1. Zn2HfSnO6 (zinc hafnium tin oxide) (R3, #146): HSE06@PBE calculated energy band gap 4.29 eV
2. Ge6SSe3Te2 (Pm): LDA calculated energy band gap 0.22 eV
3. B8 magnesium telluride: revPBE calculated energy band gap 0.93 eV; vs lab value: MgTe (zincblende, F-43m): band gap 3.4 eV (direct, low temperature)
4. ordered WSe0.25S1.75 (Cm, #8), -3.6% biaxial strain in the (100) plane, other dimensions held: GFN1-xTB (tight binding) calculated energy band gap 1.56 eV
5. cubic perovskite RbZnF3 (Pm-3m), +0.75% shear strain between [110] and [001]: BLYP calculated energy band gap 3.62 eV
6. Ga2AlSb3 (gallium aluminum antimonide) (P3m1, #156), +1% biaxial strain in the (10-10) plane: HSEsol calculated energy band gap 0.81 eV
7. Pt2Ni3Cu5 (C2/m): PBE calculated energy band gap 0.00 eV
8. alpha-quartz beryllium fluoride: GW (G0W0 from PBEsol) calculated energy band gap 12.82 eV
9. ordered Ga0.5Al0.5Sb (Cm, #8), +6.75% shear strain between [100] and [010]: PBE calculated energy band gap 0.30 eV
10. L12 AgPt3 (Pm-3m, #221), -1.5% uniaxial strain along [001]: PBEsol calculated energy band gap 0.00 eV
11. Rb2N2O3Se2S (Pm), -0.8% biaxial strain in the (001) plane: PBEsol calculated energy band gap 1.04 eV
12. YAl3N4 (yttrium aluminum nitride) (Cmmm, #65), +1.5% biaxial strain in the (001) plane: GLLB-SC calculated energy band gap 3.69 eV
13. Pb6SiO8 (P63mc, #186): HSE06 calculated energy band gap 3.27 eV
14. BaTaO3 (Pm-3m): BLYP calculated energy band gap 0.00 eV
15. B4AsSb3 (P-4m2, #115): PBE calculated energy band gap 0.66 eV
16. ordered Sn0.25Si0.75O2 (Cmmm, #65): HSE06 calculated energy band gap 5.73 eV